First-principles data

Crystal, Space group, System, Method, Remark, Result, experimental value
L12 LaSn3, Pm-3m, "(111) surface, 13.7 Å film", PBEsol, -, γ_surf 0.65 J m⁻², -
CdO, "F-43m, No. 216", "neutral cadmium monovacancy, periodic cell with 32 atoms", LDA, -, cell spin magnetic moment 1.996 Bohr magnetons; maximum atom-resolved spin moment 0.301 Bohr magnetons, -
α-cristobalite SiO2, "P41212, No. 92", "(100)-oriented surface, 10.1 Å thick layer", PBEsol, -, γ_surf 2.04 J m⁻², SiO2 (amorphous): mean surface energy = 0.26 J/m² (siloxane (Si-O-Si) surface)
PdTa2S2Se4, C2/m, "sheet, 1 layer", PBE+D3(BJ), -, cleavage energy 0.52 J m⁻², -
ordered LaBr0.5Cl2.5, "Pm, No. 6", -, PBEsol, -, mass density 4.185 g/cc; nearest-neighbor distance averaged over all atoms 2.928 angstrom; unit-cell parameter a 7.407 angstrom; lattice constant b 4.336 angstrom; lattice constant c 7.536 angstrom; β angle of the conventional unit cell 118.7 degrees, -
rutile VO2, P42/mnm, "(100) surface, 6.8 Å film", PET-OMAD-S (machine-learned potential), -, γ_surf 0.75 J m⁻², -
MnNi, "R-3m, No. 166", "(10-10)-oriented surface, 3.5 Å thick layer", PBE, doubtful: it includes the strain energy of another functional's geometry, γ_surf 3.13 J m⁻², -
ordered Mg0.4Cd0.2Hg0.4S0.4Te0.6, "Cm, No. 8", -, LDA, -, mass density 5.868 g/cc; nearest-neighbor distance averaged over all atoms 2.586 angstrom; unit-cell parameter a 22.65 angstrom; lattice constant b 4.350 angstrom; lattice constant c 6.002 angstrom; β angle of the conventional unit cell 105.0 degrees, -